crystal, system, theory, remark, quadrupole coupling C_Q of ⁶⁷Zn [MHz]
In-Zn-O in the amorphous phase (In:Zn at. ratio 1:1), "Zn atom (bonded to 4 O; 3.38 Å from the defect) at an O vacancy (charge +2; the missing O was bonded to 1 In and 3 Zn; nearest metals Zn at 2.0 Å, Zn at 2.2 Å, Zn at 2.5 Å, In at 2.6 Å and Zn at 3.4 Å)", HSE06 on r2SCAN geometries, such values missed their lab check; a learned potential made the glass, -29.1